Simulation summary

| crystal | space group | method | heat of formation [eV/atom] |
|---|---|---|---|
| PuMoB4 | Pbam | r²SCAN | -0.57 |